Simulation summary

## Rb₂Sn(CO₃)₂ in R-3m
G0W0 with the Bethe-Salpeter equation (from r²SCAN) results
energy of the lowest-lying direct excitonic state at the G₀W₀+BSE level: 4.52 eV
calculated binding energy of the exciton associated with the optical gap: 0.81 eV

## Na₂UF₆ in P-1
r²SCAN+U results
E_form: -3.62 eV/atom

## TiNbAlB₆ in P-6m2, spin-restricted
r2SCAN results
shear modulus of elasticity: 217 GPa
elastic modulus: 507 GPa

## LiO₃ in P4₂nm
r2SCAN results
magnetization M: 0.00 μ_B/atom

## TaNi2Te3 in P21/m
PBEsol+DMFT at 600 K with a fixed double counting results
magnetic-ion PDOS normalized to the total DOS at the poorer DMFT gap edge (0 when the gap is absent or determined by a wide band): 0.0 %

## YZnPb in P63mc
r2SCAN results
E_form: -0.41 eV/atom

## CeRuGe in P4/nmm
r2SCAN results
E_form: -0.72 eV/atom

## Ti₄MoAs₄ in I4/m
r2SCAN results
E_form: -0.86 eV/atom